Compound, Space group, Case, Method, Remark, Result
Na2MgSnCl6, R3, -, DD-r²SCANH, -, computed energy gap 5.75 eV
tetragonal intermetallic Ni3PdPt4Pb4, I4mm, biaxially strained by +1.5% in the (100) plane, TM, -, DOS within ~0.4 eV of E_F 0.790 states/eV per atom
triclinic C2H6N10O2, P-1, under 1.5 GPa, HSE06+D3, -, computed minimum direct band gap 4.550 eV
monoclinic Zn3Si2GeP6, C2, -, r2SCAN, -, enthalpy of formation -0.32 eV per atom
CS2, P42/mnm, -, DD-RSH-CAM, -, computed energy gap 5.88 eV
tetragonal intermetallic Mn2NiMg3, P4/mmm, lattice fixed to that of Mn2NiAl3, vdW-DF-cx, -, computed energy gap 0.00 eV
C18H15ClF3NO, P1, -, LDA, doubtful: it includes the strain energy of another functional's geometry, enthalpy of formation -0.31 eV per atom
monoclinic ZnCd4Se2Te3, Cm, -, Stillinger-Weber (force field), -, B_0 50 GPa
orthorhombic intermetallic Pd6CoAl2, Fmmm, -, r2SCAN, -, enthalpy of formation -0.53 eV per atom
hexagonal PbZnOTe, P63mc, -, TM, doubtful: the cell isn't fully relaxed, orientationally averaged effective hole mass (harmonic average) 0.339 mₑ
trigonal Zn4S2SeTe, P3m1, -, Stillinger-Weber (force field), -, B_0 97 GPa
PtTi, C2/m, -, PET-OMAD-S (machine-learned potential), -, enthalpy of formation -0.85 eV per atom
monoclinic chromium titanium niobium nitride (Cr2TiNbN4), P2/m, parallel magnetic moments, r2SCAN, -, DOS within ~0.4 eV of E_F 0.381 states/eV per atom; near-E_F spin polarization -2.98 %; maximum local spin moment 2.589 Bohr magnetons
Sb4SSeTe4, -, "2D sheet, -1% uniaxial strain along the shortest lattice vector", r2SCAN, -, computed energy gap 0.98 eV
orthorhombic Hg2ZnSSe2, Cmc21, -, Stillinger-Weber (force field), -, shear modulus (VRH average) 24.26 GPa; Young's modulus (Voigt–Reuss–Hill average) 64.66 GPa; isotropic Poisson ratio (VRH) 0.332; polycrystalline longitudinal sound velocity 3.661 km/s; polycrystalline shear wave velocity 1.834 km/s; Debye temperature from elastic constants 208.9 K
monoclinic SrCaSCl2, P2/m, -, rev-vdW-DF2, -, electron effective mass 0.71 mₑ